Simulation summary

HSE06 run on 4H-SiC [P6_3mc], nickel substitutional on silicon, h configuration on the Si sublattice, M(q = 0) = 2 μ_B, M(q = -1) = 3 μ_B finished: mass-weighted displacement ΔQ between the charge states (0/-1) = 0.67 amu^½ Å, largest displacement of an atom between the charge states (0/-1) = 0.05 Å
PBEsol run on single Mo adatom at a close-packed step on Mo(110) with Ta in every other edge site (remark: the same calculation in r2SCAN+rVV10 missed its lab check on barriers; the added element's arrangement is assumed) finished: hopping barrier on the upper terrace = 0.720 eV, hopping barrier along the step's foot = 0.689 eV, barrier for descending the step by a hop, from its upper edge = 2.177 eV, Ehrlich-Schwoebel barrier by a hop (descent saddle less terrace saddle) = 1.695 eV, barrier for descending the step by exchange, from its upper edge = 0.725 eV, Ehrlich-Schwoebel barrier by exchange (descent saddle less terrace saddle) = 0.242 eV
r2SCAN run on HfO2 [Pca21], F on O's site next to F on O's site, in its lowest form at each charge (remark: the pair may not be bound; not checked against measurements) finished: relaxation volume (charge +2, Fermi level at the valence band top) = 1.4 Å³, relaxation volume (charge +2, Fermi level at the conduction band bottom) = 4.9 Å³, slope of the formation energy with tensile biaxial strain in the (001) plane (charge +2, Fermi level at the valence band top) = -28 meV/%, slope of the formation energy with tensile strain under uniaxial stress along [100] (charge +2, Fermi level at the valence band top) = -45 meV/%
LAK on r2SCAN geometries run on amorphous 2:1:3 indium-gallium-zinc oxide, Ga atom (bonded to 4 O; 3.40 Å from the defect) at interstitial H (charge -1; as H on metal; nearest metals Ga at 1.7 Å, Zn at 2.0 Å, Zn at 2.4 Å, Zn at 2.8 Å and Zn at 3.2 Å) (remark: such values missed their lab check; a learned potential made the glass; usually not the lowest form at this charge) finished: quadrupole coupling C_Q of ⁷¹Ga = -15.6 MHz
PBEsol run on uncovered (111) face of copper, band of the C-C stretch of CH bonded to two C (mixed with the bend of CH bonded to two C; the 3rd highest in wavenumber of 3 such; one mode per cell) at the reacting site after the step aniline → NHPh* + H* (aniline dissociates at a bond to H), A_cell = 0.9 nm² (remark: the product may have lower forms) finished: mean length of the stretching bonds = 1.398 Å
scalar-relativistic r2SCAN run on isolated neutral Br–Ag atom pair, lowest-energy state found, μ > 0 for Ag(δ+) polarity finished: dipole moment (1.3 Å apart) = 1.83 D, dipole moment (1.4 Å apart) = 2.24 D, dipole moment (1.5 Å apart) = 2.58 D, dipole moment (1.6 Å apart) = 2.89 D, dipole moment (1.8 Å apart) = 3.45 D, dipole moment (2 Å apart) = 3.99 D
r2SCAN with HSE06 band edges run on ordered Sc0.125Al0.875N [Cm], nickel substitutional on aluminum, chemically ordered alloy, 2a site, 4 N neighbors, mean bond length 1.91 Å (remark: this method missed its lab check on levels) finished: zero phonon line (electron capture at charge 0) = 2.87 eV, relaxation energy (electron capture at charge 0) = 0.63 eV, mean phonon energy (electron capture at charge 0) = 80 meV, lower bound on the Huang Rhys factor (electron capture at charge 0) = 7.8, classical barrier to nonradiative capture (electron capture at charge 0) = 2.00 eV, emission width at 300 K (electron capture at charge 0) = 0.55 eV
PBE0-D3(BJ)/SMD//B3LYP-D4 run on aqueous cleavage of the Si-O bond of Si(OH)2-O in the ring Si(OH)2O(SiH2O)3 (a cluster model of SiO2) by OH⁻, 3 added explicit waters, c(etchant) = 1 mol/L, along the associative path (remark: this method missed its lab check) finished: Gibbs energy barrier at 25 °C (largest rise from the reactants or any minimum reached first) = 71.5 kJ/mol, log10 of the Eyring rate per bond in s⁻¹ (25 °C, 1 mol/L of etchant) = 0.3
transition-state theory on r2SCAN+rVV10 run on clean TiN(100), tricarbonyl(2,3-dimethylbutadiene)ruthenium adsorbed on a full inhibitor layer of ethanol (bound by EtOH → C2H5O* + ½ H2; 6.7 per nm²), less one molecule per cell,, slab cell with a surface area of 1.78 nm² (remark: not checked against measurements; its electronic state is in doubt; with estimated vibrations) finished: log10 of the rate constant of molecular desorption in s⁻¹ (150 °C) = 12.3
HSE06 ΔSCF on r2SCAN+rVV10 geometries run on α-cristobalite SiO2(101) with 4.9 single silanols per nm², O atom (in C6H20Hf2N3O3; bonded to H and Hf; accepting an H bond from O) of the adsorbed product of the step Hf-O-H* + Hf(NMe2)4 → Hf-O-Hf(NMe2)3* + HNMe2 (earlier: HfCl4 binds at O-H and loses Cl as HCl, then H2O replaces the grafted group's Cl with OH, releasing HCl (three times)), coverage 0.61 per nm² (remark: not checked against measurements; the product may have lower forms) finished: core-level O 1s binding-energy shift (relative to O bonded to 2 H in gaseous H2O) = -1.98 eV
ωB97M-V//ωB97X-D3(BJ) run on gaseous InCp, name: (cyclopentadienyl)indium (remark: not checked against measurements) finished: vertical ionization energy = 8.43 eV, adiabatic ionization energy = 7.81 eV
a collision-limit estimate on r2SCAN-D4//PBE0-D3(BJ) run on gas-phase reaction TeClBr → TeCl + Br (remark: not checked against measurements; spin-orbit coupling is treated only roughly) finished: log10 of an upper bound on the high-pressure rate constant in s⁻¹ (200 °C) = -7.5, log10 of an upper bound on the high-pressure rate constant in s⁻¹ (300 °C) = -3.5, log10 of an upper bound on the high-pressure rate constant in s⁻¹ (400 °C) = -0.8
r2SCAN + Landauer transport run on Al substituting for Sc at the asymmetric 35.4° grain boundary (1 -4 1)/(-11 -4 5) (Σ27) in L12 Al3Sc, antisites at 3.76 at./nm² in the lowest-energy distribution found (remark: this method missed its lab check on pure metals' clean boundaries) finished: specific resistance = 1.74 fΩ m², mean electron reflection probability (incident from the (1 -4 1) grain) = 50.4 %, mean electron reflection probability (incident from the (-11 -4 5) grain) = 49.3 %, Landauer conductance per area = 0.2861 ×10¹⁵ S/m²
RPBE//rev-vdW-DF2 run on the reaction SiCl3OC(CH3)(CHC(CH3)(O))* → acac* + SiCl3* on Ni/Si-terminated NiSi(111), acac: acetylacetonate (remark: only an estimate, as no saddle converged) finished: energy of the transition state relative to the gas-phase reactant = 1.04 eV
ωB97X-D3(BJ) run on gaseous GeH2F2⁺, doublet, cation of: difluorogermane finished: highest Hirshfeld spin population on one H atom = 0.64, Hirshfeld spin population on each F atom = 0.05
rev-vdW-DF2 run on clean Si(001)-2×1, band of the bend of SiH bonded to three Si (2 modes per cell) at the reacting site after the step SbH3(g) → SbH2* + H* (at the two atoms of one dimer (bare Si and bare Si)), 2.4 nm² cell (remark: not checked against measurements; the product may have lower forms) finished: infrared intensity (per cell, field normal to the surface) = 0.4 km/mol
RPBE ΔSCF on r2SCAN+rVV10 geometries run on uncovered (0001) face of cobalt, surface Co atom (bonded to 9 Co, and to Al of the adsorbate; level with the adsorbate-free surface's top heavy atom; one of 3 alike) beside reacted AlCl3 (split into AlCl (on Co) and 2 × Cl (on Co)), surface coverage 1.19 nm⁻² (remark: its lab check passed, but had no case like this; other products may be lower; about the mean of a spin-split line) finished: core-level Co 2p3/2 binding-energy shift (relative to the substrate's own line) = -0.10 eV
a mean-field microkinetic model on rev-vdW-DF2 (worse than guessing on published processes) run on thermal ALD of RuAl on Al-terminated RuAl(100) from Ru(chd)(CO)3, then Al(CH3)3, doses: 10 Pa for 2 s then 100 Pa for 10 s, with 5 s purges, chd: 1,3-cyclohexadiene (remark: this model missed its lab check; growth from the precursor alone may be false; the model has no sink for the precursor's carbon, so any that stays limits growth; no growth of RuAl, with solid C favoured; that may be false, as this functional puts deposition too far uphill; not yet steady) finished: net Al growth per cycle (200 °C) = 0.013 atoms/nm², net Ru growth per cycle (200 °C) = 0.00 atoms/nm²
r2SCAN+rVV10 run on short-circuited SrMoO3/KNbO3/SrMoO3 (001) capacitor with a tetragonal P4mm film and SrO-terminated electrodes, abrupt interfaces, cubic-phase perovskite SrMoO3 strained to match a single-domain, NbO2-terminated film of 17 cation planes (remark: not checked against measurements) finished: out-of-plane strain in the film's middle (relative to the bulk at the same in-plane lattice) = -1.0 %, mean out-of-plane polar cation-anion offset in the bulk = 0.14 Å
harmonic transition-state theory on r2SCAN+rVV10//rev-vdW-DF2 run on CH3N* → CH2N* + H* on the Si-terminated NbSi2(10-12) surface (remark: the same calculation in rev-vdW-DF2 missed its lab check on barriers; the surface itself rearranges) finished: log10 of the forward rate constant in s⁻¹ (200 °C) = 4.0, log10 of the forward rate constant in s⁻¹ (300 °C) = 5.5, log10 of the forward rate constant in s⁻¹ (400 °C) = 6.6, log10 of the backward rate constant in s⁻¹ (300 °C, per site at unit coverages) = 7.0
optB88-vdW//r2SCAN+rVV10 run on clean (111) facet of Pt, HfCl4 adsorbed on a full inhibitor layer of bis(dimethylamino)dimethylsilane (bound by SiMe2(NMe2)2 → SiC6H17N2* + ½ H2; 1.2 per nm²), slab cell with a surface area of 1.67 nm² (remark: not checked against measurements) finished: molecular adsorption energy (negative if bound) = -2.49 eV
r2SCAN run on rutile SnO2 [P4_2/mnm], hydrogen interstitial defect, minimum-energy configuration at every charge state (remark: not checked against measurements) finished: relaxation volume (charge +1, Fermi level at the valence band top) = 2.0 Å³, relaxation volume (charge +1, Fermi level at the conduction band bottom) = 10.6 Å³, slope of the formation energy with tensile biaxial strain in the (001) plane (charge +1, Fermi level at the valence band top) = -30 meV/%, slope of the formation energy with tensile strain under uniaxial stress along [100] (charge +1, Fermi level at the valence band top, minimum over orientations) = -36 meV/%, slope of the formation energy with tensile strain under uniaxial stress along [100] (charge +1, Fermi level at the valence band top, maximum over orientations) = 24 meV/%
LAK with a full core hole on r2SCAN geometries run on amorphous 4:2:3 indium-gallium-zinc oxide, O atom (neighbours Ga at 1.86 Å (which has 4 O), In at 2.10 Å (6 O), In at 2.11 Å (6 O)), defect-free, quenched sample 3, rearranged to a lower-energy structure, broadened by 1 eV, energy axis aligned to the experimental ZnO peak (remark: not checked against measurements; a learned potential made the glass) finished: peak cross-section of the O K-edge absorption (1st of 3 peaks) = 0.91 Mb, peak cross-section of the O K-edge absorption (2nd of 3 peaks) = 0.70 Mb, peak cross-section of the O K-edge absorption (3rd of 3 peaks) = 0.87 Mb
PBEsol run on bcc Fe, indium at a substitutional site (remark: the same calculation in RPBE missed its lab check) finished: isotropic principal value of the elastic dipole (positive if it expands the crystal) = 11.6 eV
r2SCAN with semicore states run on amorphous In-Ga oxide (In:Ga = 1:1), Ga atom (bonded to 4 O at 1.80 to 1.96 Å), defect-free, quenched sample 3 (remark: such values missed their lab check; a learned potential made the glass) finished: quadrupole coupling C_Q of ⁷¹Ga = 25.1 MHz
HSE06 on r2SCAN+rVV10 geometries run on wz-AlN:Ca,Si with 8.33% Ca and 8.33% Si as percentages of all cation sites, (0001) film with εxx = εyy = 0% in the film plane, one Al40Ca4Si4N48 SQS supercell, all dipoles reversed together via the layered hexagonal structure (remark: not checked against measurements) finished: switching barrier = 463.8 meV per formula unit
r2SCAN run on the coincidence interface of Ru(0001) with Ti(0001), matched at 16:13 surface cells, rotated by 13.9°, Ti strained by 2.2% and 2.2% (remark: not checked against measurements; an idealized interface) finished: work of cleaving inside the Ru, leaving its interfacial layer attached = 4.37 J/m²
LAK on r2SCAN geometries run on amorphous 1:3:2 indium-gallium-zinc oxide, O atom (bonded to 4 Zn; 3.80 Å from the defect) at interstitial H (charge +1; as a hydroxyl; nearest metals Ga at 2.5 Å, Zn at 2.6 Å, Zn at 2.6 Å, Zn at 2.7 Å and Zn at 2.7 Å) (remark: such values missed their lab check; a learned potential made the glass) finished: quadrupole coupling C_Q of ¹⁷O = -1.88 MHz
r2SCAN run on W on the Si site at the Σ11 (113)[1-10] symmetric tilt grain boundary of fluorite-structured CoSi2, with 1.07 solute atoms per square nanometre (remark: not checked against measurements) finished: segregation energy from the same sort of site in bulk CoSi2 (negative if bound) (most stable site) = -0.26 eV
scalar-relativistic CCSD(T) run on an isolated pair of neutral B and Ti atoms, lowest electronic state found, relative to the separate atoms (remark: not checked against measurements) finished: interaction energy (1.5 Å apart) = 0.129 eV
r2SCAN-D4//ωB97X-D3(BJ) run on dissociative electron ionisation of an isolated ZrH2Cl2 molecule into ZrHCl2⁺, atomic hydrogen and 2 outgoing electrons (remark: not checked against measurements) finished: thermochemical threshold energy at 0 K = 10.51 eV
r2SCAN run on In2O3 in the amorphous state, In atom (neighbours O at 2.09, 2.12, 2.14, 2.17 and 2.20 Å; nearest metal In at 3.09 Å; 2.15 Å from the defect) at an O vacancy (charge +2; the missing O was bonded to 3 In; nearest metals In at 2.2 Å, In at 2.6 Å, In at 2.7 Å, In at 3.4 Å and In at 3.7 Å) (remark: not checked against measurements; a learned potential made the glass; includes a lasting rearrangement of the glass; without the cell's charged background, about 0.2 eV higher per unit of positive charge; with the core hole its sign may differ) finished: initial-state In 1s binding-energy shift (relative to its element's mean in the defect-free film) = 0.77 eV, initial-state In 1s binding-energy shift (relative to the same atom without the defect) = 0.41 eV